Compound & Space group & System & Functional & Remark & Result \\
\hline
Au & #225 & vacancy-mediated La diffusion, substituting for Au, as a complex with a vacant Au site & r2SCAN meta-GGA & - & q_Bader(La) at the transition state 1.67 e; magnetic moment of La at the transition state 0 Bohr magnetons; transition-state relaxation volume 12.0 Å³; closest La-Au contact in the saddle-point configuration 2.98 Å \\
hexagonal La2O3 & P-3m1 & Hf on La's site next to N on O's site, charge 0, on the O site with 4 La at 2.37 to 2.45 Å & r2SCAN meta-GGA & - & Q_La (Bader, single atom at r = 4.6 Å from the defect centre) 2.08 e \\
MoN & Pnma & La on Mo's site & r2SCAN meta-GGA & - & La Bader charge 1.54 e; local magnetic moment on La 0 Bohr magnetons; relaxation volume 13.2 Å³; shortest La-N interatomic distance 2.34 Å; shortest La-Mo interatomic distance 2.84 Å \\
La atom inserted into amorphous SrTiO3 & - & q = +3, mean over supercells & r2SCAN meta-GGA & a learned potential made the glass & Bader net charge q_B of La at the initial site of the migration path 2.19 e; net magnetic moment (spin) before the hop 0.0 Bohr magnetons; nearest-neighbor distance of La in the initial state of migration 2.38 Å; lattice strain energy of the amorphous network before the migration jump 5.08 eV \\
W2C & #162 & La-for-W substitution & r2SCAN meta-GGA & - & La Bader charge 1.19 e; local magnetic moment on La 0 Bohr magnetons; relaxation volume 14.2 Å³; shortest La-C interatomic distance 2.32 Å; shortest La-W interatomic distance 2.97 Å \\
an extra La atom in amorphous In2O3 & - & charge +3, mean over cells' lowest sites & r2SCAN meta-GGA & a learned potential made the glass & net Bader charge of La 2.19 e; total magnetization 0.0 Bohr magnetons \\
Rh & #225 & cleavage fracture on a (111) plane decorated with La_Rh substitutional defects, La coverage 4.0 atoms nm⁻² or 1 per 4 primitive 1×1 cells, no net cell charge, cleavage through a 2.19 Å interlayer gap, La on the relaxed free surface after separation & r2SCAN meta-GGA & r2SCAN probably overstates the clean faces' magnetism & La Bader charge 1.39 e; shortest La-Rh interatomic distance 2.858 Å; height of lanthanum relative to the outermost substrate atom 0.97 Å \\
IrO2 & P42/mnm & La migration by the vacancy mechanism, on Ir's site, paired with a vacancy of Ir & r2SCAN meta-GGA & a structure wasn't relaxed in its final electronic state & q_Bader(La) at the transition state 2.20 e; magnetic moment of La at the transition state 0.01 Bohr magnetons; transition-state relaxation volume 12.0 Å³; closest La-O contact in the saddle-point configuration 2.24 Å \\
MoP & P-6m2 & La migration by the vacancy mechanism, on Mo's site, paired with a vacancy of Mo & r2SCAN meta-GGA & a structure wasn't relaxed in its final electronic state & q_Bader(La) at the transition state 1.34 e; magnetic moment of La at the transition state 0.02 Bohr magnetons; transition-state relaxation volume 24.7 Å³; closest La-P contact in the saddle-point configuration 2.64 Å; closest La-Mo contact in the saddle-point configuration 3.22 Å \\